When Fe2OF3 (space group Amm2, #38) is calculated with DFT (r2SCAN), the calculated band gap is 0.00 eV.